## ruthenium [P63/mmc], free-standing [2-1-10] NW (diameter 0.44 nm), 3 atoms/cell
DFT (r2SCAN) results
remark: not checked against measurements; magnetic here, unlike the bulk, perhaps spuriously
energy per atom relative to the bulk crystal at 0 K: 2.640 eV/atom
excess energy per unit nominal surface area at 0 K: 3.41 J m-2

## alpha-quartz silica [P3221], vanadium dopant on a Si site, spin-polarized, total moment 1 μB at charge state 0 and 2 μB at charge state -1
DFT (r2SCAN) results
remark: such energies were too low in their lab check
vertical emission energy for radiative electron capture at charge state 0: 1.02 eV
vertical optical ionization energy, electron to the conduction band, initial charge state -1: 3.44 eV
vertical photoluminescence energy for hole capture at charge -1: 3.16 eV
vertical optical ionization energy, hole to the valence band, initial charge state 0: 5.58 eV

## a-InGaZnO4 (cooling rate 3 K/ps), O atom (bonded to 1 Ga and 2 Zn; 2.90 Å from the defect) at interstitial H (charge +1; as a hydroxyl; nearest metals Zn at 2.4 Å, In at 2.7 Å, Zn at 2.9 Å, Ga at 3.0 Å and Zn at 3.0 Å)
LAK on r2SCAN geometries results
remark: such values missed their lab check; a learned potential made the glass; includes a lasting rearrangement of the glass
nuclear quadrupole coupling constant C_Q of ¹⁷O: 3.35 MHz

## Si(100)-(2×1) with H-Si-Si-H surface dimers (one H per dimer atom), reaction SiH3(NSi2H6) → SiH3* + NSi2H6* (opening one of the surface's Si-Si bonds), 1.18 nm² supercell
rev-vdW-DF2//r2SCAN+rVV10 results
remark: r2SCAN+rVV10 missed its lab check on barriers
reaction barrier from the adsorbed state: 1.77 eV
apparent activation energy relative to the separated reactants: 1.33 eV

## Ni4YB [P6/mmm]
DFT (r2SCAN) results
unit cell dimension a: 4.944 Å
lattice parameter c: 6.886 Å

## bare (110)-oriented molybdenum surface, Cl atom (in Cl3Mo; bonded to Mo, and to 2 Mo of the surface) of the adsorbed product of the step MoCl4* → MoCl3* + Cl* (earlier: MoCl5 dissociates at its bond to Cl), θ = 0.89 nm⁻²
RPBE ΔSCF on r2SCAN+rVV10 geometries results
remark: its lab check passed, but had no case like this; the product may have lower forms
chlorine 2p3/2 electron binding energy below the Fermi level after calibration against a single experimental peak: 199.19 eV

## gaseous Al(C2H5)2Br
PBE0-D3(BJ) results
center-to-ligand Al-Br distance: 2.274 Å
center-to-ligand Al-C distance: 1.953 Å
IAO atomic charge at the Al center: 1.02 e
Bader charge on the central Al: 2.27 e

## Ga-substituted ZnO (P63mc, Zn-site dopant fraction 2.08%, dopant density 8.8×10²⁰ cm⁻³), neutral dopants in a periodic supercell, undoped r2SCAN lattice parameters, without SOC
TASK on r2SCAN geometries results
remark: the same calculation in HSE06 missed its lab check
theoretical band-gap change ΔEg for jellium electron doping of the pure host to the same carrier concentration: -0.045 eV
absorption-edge blueshift for the pristine host with as many added electrons and a uniform compensating background: 1.059 eV
conductivity effective mass of the undoped host with an equal electron concentration in jellium: 0.431 m_e
unscreened plasma energy Ep of the undoped host with an equal conduction-electron density on a uniform positive background: 1.68 eV

## IrH(PF3)4_ad → Ir(PF3)4_ad + H_ad on IrSi (011) (Si-terminated, axes b < a < c)
RPBE//rev-vdW-DF2 results
remark: the barrier may be too low, as DFT didn't follow the whole path
energy of the activated complex relative to the reactant in the gas phase: 1.23 eV

## (-111) face of bare monoclinic HfO2, ordered monolayer of the phosphonic acid C6H7O3P (R-PO(OH)2 → RPO3H* + H*, R = phenyl, H* on a surface anion)
rev-vdW-DF2 results
remark: not checked against measurements; a small difference, which magnifies errors; at one density or more, a proton has passed between the heads, so the equation gives their average form; at one density or more, protons moved, so the layer isn't quite the equation's product
energy change per molecule added on taking the packing density from 2.29 to 4.58 per nm² (negative if energy is released): -1.9 eV

## the gas-phase dissociative electron attachment e⁻ + Ir(hfac)(C2H4)2 → Ir(hfac)(C2H4)⁻ + C2H4, hfac: hexafluoroacetylacetonato
B2GP-PLYP-D3(BJ)//ωB97X-D3(BJ) results
remark: not checked against measurements
0 K thermochemical threshold energy: 0.46 eV

## reaction NbI5* + SiI3* → NbI4* + SiI4* on the Si-terminated NbSi2(10-12) surface
rev-vdW-DF2 results
remark: this method missed its lab check; close to its periodic image, so may depend on the cell's size; further bonds break past the saddle
activation energy Ea (reference: reactants adsorbed separately): 0.63 eV

## dicobalt hexacarbonyl tert-butylacetylene adsorbed on fluorinated monoclinic ZrO2(-111), with 18.0 F per nm², non-dissociative adsorption, θ = 0.75 nm⁻²
r2SCAN+rVV10 results
remark: the surface is metastable, as it has a lower form
Q_Bader(adsorbate), net: 0.06 e
VL shift upon adsorption: -0.31 eV

## amorphous Si3N4 with 4.3 NH2 and 4.3 NH per nm², C atom (bonded to 2 H, C and Ga; one of 3 alike) of intact adsorbed GaEt3, coverage 0.86 per nm²
r2SCAN ΔSCF on r2SCAN+rVV10 geometries results
remark: its lab check passed, but had no case like this; one small patch, and a learned potential made the glass; the surface is metastable, as it has a lower form
BE(C 1s) relative to E_vac of the surface prior to adsorption (single-line experimental calibration): 287.33 eV